First-principles data

At the GW (G0W0@PBEsol) level, a Se_Te center (6-fold site) in Ag1 Ba1 Bi1 Te3 (P2₁/m, #11) (16.7% Se) shows a calculated max. energy gap near E_F of 1.493 eV and a calculated energy gap between occupied and unoccupied states of 1.493 eV.
At the DD-RSH-CAM level, a neutral Te vacancy (next to 3 Mo) in WMo3Se4Te4 (Pmm2) (24-atom cell) shows a calculated max. energy gap near E_F of 0.365 eV and a calculated energy gap between occupied and unoccupied states of 0.365 eV.
At the N12 level, wolframite indium tantalate (P2/c, #13) shows a calculated max. energy gap near E_F of 3.772 eV and a calculated energy gap between occupied and unoccupied states of 3.772 eV.
According to r2SCAN+rVV10, a Br_S center (site 2 of 2) in Cu2 Mg1 S3 Se1 Si1 (Cm, #8) (1 in 12) has a calculated max. energy gap near E_F of 0.800 eV and a calculated energy gap between occupied and unoccupied states of 0.800 eV.
According to HSE06, F2 Na1 O2 V1 (P2₁, #4) has a calculated max. energy gap near E_F of 3.866 eV and a calculated energy gap between occupied and unoccupied states of 3.866 eV.
According to HSE06, a Sb_Nb center in Ba2 La1 Nb1 O6 (C2/m, #12) (1 in 4) has a calculated max. energy gap near E_F of 4.672 eV and a calculated energy gap between occupied and unoccupied states of 4.672 eV.
At the LDA level, a Ga_Zn center (site 3 of 3) in Cd1 Te6 Zn5 (P4̄m2, #115) (1 in 10) shows a calculated max. energy gap near E_F of 0.495 eV and a calculated energy gap between occupied and unoccupied states of 0.000 eV.
According to HSE06, Ge5 Si1 (P31m, #157) has a calculated max. energy gap near E_F of 0.599 eV and a calculated energy gap between occupied and unoccupied states of 0.599 eV.
At the DD-RSH-CAM level, a P_As (q = 0) center (site 2 of 5) in ordered Ga₀.₇₅Al₀.₂₅P₀.₃₇₅As₀.₆₂₅ (Pm, #6) (32-atom cell) shows a calculated max. energy gap near E_F of 1.942 eV and a calculated energy gap between occupied and unoccupied states of 1.942 eV.
According to r2SCAN+D3(BJ), a P_S center (site 2 of 3) in In6 S3 Se2 Te1 (P3m1, #156) (1 in 9) has a calculated max. energy gap near E_F of 0.602 eV and a calculated energy gap between occupied and unoccupied states of 0.000 eV.
According to LDA, an Ir_Ag center in Ag1 Cu2 P1 S4 (Pmn2₁, #31) (1 in 4) (remark: doubtful) has a calculated max. energy gap near E_F of 0.266 eV.
At the r2SCAN level, a neutral Nb vacancy in TaNbO5 (Cc) (28-atom cell) shows a calculated max. energy gap near E_F of 1.639 eV and a calculated energy gap between occupied and unoccupied states of 1.639 eV.